Formula  Space group  System  Theory  Result
CrCo2Ge  Fm-3m  -  r²SCAN  formation energy per atom -0.10 eV/atom
Tc3FeAl8  P4/mmm  -  r²SCAN  cell volume per atom 14.0 Å^3/atom
TiCaTeO6  P2_1  -  r²SCAN  theoretical minimum direct band gap 3.01 eV
inverse Heusler CoMn2Si  F-43m  (110) slab, slab: large  RPBE  energy of carbon adsorption with the revised Perdew–Burke–Ernzerhof (RPBE) functional 1.58 eV; energy of oxygen adsorption with the revised Perdew–Burke–Ernzerhof (RPBE) functional -0.74 eV; RPBE adsorption energy of C relative to that of O 2.32 eV
TaBa2SbO6  R3  (11-20) slab  r²SCAN  surface energy γ 0.38 J/m²
Au6CuCa3Ge4  Imm2  neutral Cu vacancy  r²SCAN  total magnetic moment difference (cell with one vacancy minus perfect cell) 0.00 μB
ScCu12Bi10GdSr12S36  Pm  (011) slab  r²SCAN  surface energy γ 0.44 J/m²
Al6Sc4MgO16  C2/m  neutral O vacancy  r²SCAN  total magnetic moment difference (cell with one vacancy minus perfect cell) 0.00 μB
PdTa2Hf2Se  P4/nmm  (001) slab  rev-vdW-DF2  vacuum work function 4.12 eV
ordered Sn0.5Si0.5S2  I-4  -  r²SCAN  modulus of rigidity 14 GPa; elastic modulus (E) 34 GPa
NbSn2LuO6  R3m  -  r²SCAN  volumetric mass density 6.78 g/cc; energy of cohesion 5.89 eV/atom
InCd3MgLiO6  C2  -  r²SCAN  cell volume per atom 11.7 Å^3/atom
Zn17YCa  R3m  -  r²SCAN  modulus of rigidity 56 GPa; elastic modulus (E) 138 GPa
Ta2AgLaO7  Imma  -  r²SCAN  magnetic moment 0.00 μB per atom
germanium ditelluride  P-3m1  -  r²SCAN+rVV10  modulus of rigidity 10 GPa; elastic modulus (E) 28 GPa
Ta2IrAlO8  P2  -  HSE06  theoretical minimum direct band gap 3.00 eV; volumetric mass density 9.25 g/cc; energy above the lowest-energy combination of other phases 72 meV/atom
KC2Sb  Immm  -  r²SCAN  formation energy per atom -0.25 eV/atom
Co3MnVSi  R3m  (12-32) slab  r²SCAN  surface energy γ 2.39 J/m²
Cd2PdMg  I4/mmm  -  r²SCAN  volumetric mass density 8.20 g/cc; energy above the lowest-energy combination of other phases 10 meV/atom; energy of cohesion 2.35 eV/atom; DOS at EF 0.23 per eV per atom
Ca5Ge3H  I4/mcm  -  r²SCAN  magnetic moment 0.10 μB per atom
BaNbSiN  P4/nmm  -  r²SCAN  theoretical VBM–CBM gap 0.00 eV
W2Rb6O9  I4/m  -  r²SCAN  cell volume per atom 21.9 Å^3/atom
Ba4NiSe3  I4/mmm  -  HSE06  theoretical minimum direct band gap 1.74 eV; theoretical band gap with SOC 1.70 eV
Na9CaZr24N36  P2  -  r²SCAN  cell volume per atom 13.3 Å^3/atom